DFT results

Q: What does r²SCAN50 give for Sn_Pb (site 2 of 7) in Pb7S3Se3Te in Cm (1 in 21)?
A: The theoretical largest gap near E_F is 2.379 eV and the theoretical occupied-unoccupied gap is 2.379 eV.

Q: What does r²SCAN give for Fe substituting for Mg in MgAl2O4 in Cmcm (1 in 6)?
A: The theoretical largest gap near E_F is 1.369 eV and the theoretical occupied-unoccupied gap is 1.073 eV.